First-principles data

Q: What does BEEF-vdW give for a (10-10) slab of RhYZn (around 12 Å in thickness, indices relative to the ordered structure's axes, outermost Rh exchanged for Ir)?
A: The density of states within about 0.2 eV of the Fermi energy is 0.399 states/eV per atom.

Task: estimate the hybrid DFT (HSE06) result for tellurium substituting for antimony (Te_Sb) in Ge2S3Sb (P-1, no. 2) (1 in every 6 substituted) (remark: doubtful: it includes the strain energy of another functional's geometry).
Answer: substitution energy E_sub 0.56 eV

Task: estimate the DFT (r2SCAN) result for yttrium substituting for scandium (Y_Sc) in a sheet of ScSe2 (1 in every 12 substituted).
Answer: substitution energy E_sub -0.39 eV

Task: estimate the SCAN result for a neutral Ge interstitial in Sn3Ge3Si4 (Cm) (30-atom cell, from the pure elements) (remark: doubtful: it includes the strain energy of another functional's geometry).
Answer: formation enthalpy 3.24 eV

Task: estimate the BEEF-vdW result for HgMnTe2 (R-3m, no. 166) (remark: doubtful: it includes the strain energy of another functional's geometry).
Answer: formation energy per atom -0.08 eV/atom

Q: What does DFT-LDA give for Pb substituting for Sn in AuSnInSe3 (Cmcm) (1 in 6) (remark: doubtful: it includes the strain energy of another functional's geometry)?
A: The substitution energy E_sub is -0.02 eV.

Q: What does DFT-LDA give for a (010) slab of Ag4AlAu (Cmmm, no. 65) (slab thickness = 12.5 Å) (remark: doubtful: it includes the strain energy of another functional's geometry)?
A: The γ_surf is 1.31 J m-2.

Q: What does DFT (PBEsol) give for copper substituting for palladium (Cu_Pd) (site 1 of 4) in Ag2MoPd9 (P4/mmm, no. 123) (1 in every 18 substituted)?
A: The density of states within about 0.4 eV of the Fermi energy is 0.974 states/eV per atom.

Q: What does PBEsol+DMFT give for zirconium substituting for vanadium (Zr_V) (site 1 of 4) in CaO10V4 (Pm, no. 6) (1 in every 8 substituted)?
A: The largest long-lived d-shell local moment in the paramagnetic state is 0.919 μB and the maximum equal-time d-shell moment is 1.600 μB.

Task: estimate the hybrid DFT (HSE06) result for boron substituting for silicon (B_Si) in Cu2HgS2Se2Si (C2, no. 5) (1 in every 4 substituted).
Answer: substitution energy E_sub 1.82 eV

Task: estimate the hybrid DFT (HSE06) result for As6CsHg4Mg4Rb (Fmmm, no. 69).
Answer: density ρ 5.986 g/cm^3, mean NN distance 2.832 Å, unit-cell edge length a 8.911 Å, cell parameter along the b axis 8.975 Å, cell parameter along the c axis 21.75 Å and mean bond length at the Cs site for 20-fold coordination 4.157 Å

Task: estimate the DFT (PBEsol) result for a (010) slab of manganese tetraboride (Pnnm, no. 58) (slab thickness = 10.7 Å).
Answer: WF 5.86 eV

Task: estimate the hybrid DFT (HSE06) result for a (100) slab of Al2Cu5Ga (I4/mmm, no. 139) (slab thickness = 8.4 Å).
Answer: computed band gap 0.00 eV

Task: estimate the SOGGA11 result for neutral interstitial selenium (Se_i) in Be2SSe4Zn3 (I-4m2, no. 119) (50-atom simulation cell, with respect to the elemental phases) (remark: doubtful: it includes the strain energy of another functional's geometry).
Answer: formation enthalpy 2.13 eV

Q: What does HISS give for a (001) slab of AuGaZr (Pnma, no. 62) (slab thickness = 11.8 Å)?
A: The density of states within about 0.2 eV of the Fermi energy is 0.607 states/eV per atom.

Task: estimate the PET-OMAD-S (machine-learned potential) result for Al6Ta3W2 (Cmmm, no. 65).
Answer: formation energy per atom -0.09 eV/atom

Task: estimate the hybrid DFT (HSE06) result for Mg2Pt4Pd2B (I4/mmm).
Answer: computed band gap 0.00 eV

Q: What does SCAN+rVV10 give for BiTaTi2 (P4/mmm, no. 123) (remark: doubtful: it includes the strain energy of another functional's geometry)?
A: The formation energy per atom is -0.18 eV/atom.

Task: estimate the DFT (PBEsol) result for InRh3 (P63/mmc, no. 194).
Answer: density of states within about 0.4 eV of the Fermi energy 1.076 states/eV per atom

Q: What does DFT (PBEsol) give for orthorhombic ruthenium diboride?
A: The density of states within about 0.2 eV of the Fermi energy is 0.216 states/eV per atom.

Q: What does hybrid DFT (HSE06) give for a (11-20) slab of LuO2Rb (P63/mmc, no. 194) (slab thickness = 5.1 Å)?
A: The γ_surf is 1.07 J m-2.

Task: estimate the MS-PBEl result for HfSe8Ti2Zr (C2/m, no. 12) (remark: doubtful: the gap is so narrow that the bands may be crossed or inverted).
Answer: computed band gap 0.03 eV

Q: What does r2SCAN+D3(BJ)-ATM give for a (11-20) slab of CdMgS2 (R3m, no. 160) (slab thickness = 10.2 Å)?
A: The computed band gap is 2.67 eV.

Task: estimate the hybrid DFT (HSE06) result for BiAs7Se12 (Pm).
Answer: formation energy per atom -0.12 eV/atom

Task: estimate the PET-OMAD-S (machine-learned potential) result for silicon substituting for germanium (Si_Ge) in Ge2Rh3 (P-3m1, no. 164) (1 in every 12 substituted).
Answer: substitution energy E_sub -0.81 eV

Task: estimate the PET-OMAD-S (machine-learned potential) result for CaAlSiN3 (P21).
Answer: atomic volume 11.7 Å3/atom

Task: estimate the DFT (r2SCAN) result for tin substituting for antimony (Sn_Sb) (site 4 of 6) in Al3In5Sb8 (Amm2, no. 38) (1 in every 16 substituted).
Answer: unit-cell edge length a 4.497 Å, cell parameter along the b axis 9.062 Å, cell parameter along the c axis 25.85 Å, ⟨dNN⟩ (dopant site, 4-fold coordination) 2.740 Å and ΔV/V (per-atom volumes) 0.036 %

Task: estimate the HSEsol result for Hf substituting for Zr in Zr2PbO2 (I4/mmm) (25% Hf).
Answer: density of states within about 0.4 eV of the Fermi energy 0.342 states/eV per atom

Task: estimate the hybrid DFT (HSE06) result for CoCs2FSSe (P3m1, no. 156).
Answer: atomic volume 23.3 Å3/atom

Task: estimate the DFT (PBEsol) result for a (100) slab of AlCaPt (P4/nmm, no. 129) (slab thickness = 4.2 Å).
Answer: γ_surf 1.04 J m-2

Task: estimate the r2SCAN+rVV10 result for a neutral La vacancy in BaLa4FeCu4O13 (P4/m) (46-atom cell, from the pure elements) (remark: doubtful: it includes the strain energy of another functional's geometry).
Answer: formation enthalpy 10.27 eV

Task: estimate the N12 result for arsenic substituting for sulfur (As_S) (site 1 of 3) in Ge2SSe (P3m1, no. 156) (1 in every 12 substituted) (remark: doubtful: it includes the strain energy of another functional's geometry).
Answer: substitution energy E_sub 0.61 eV